a near-interface Si vacancy in SiO₂/Si₀.₅Ge₀.₅(001) with the Si₀.₅Ge₀.₅ strained to match Si (z = 4.9 Å into Si₀.₅Ge₀.₅, with z = 0 at interface 1, site surrounded by 2 Ge and 2 Si nearest neighbours) was studied in TASK (remark: one site in one model; one charge is only metastable; a nearby site is lower; a lower state of another sort isn't counted; a broken-symmetry spin state; the same calculation in HSE06 missed its lab check), where its E_t − E_v (+1/0), Si₀.₅Ge₀.₅ equals -0.54 eV.